First-principles data

CuGeF4 (C2/c) | GGA-PBEsol | magnetization M: 0.17 μB/atom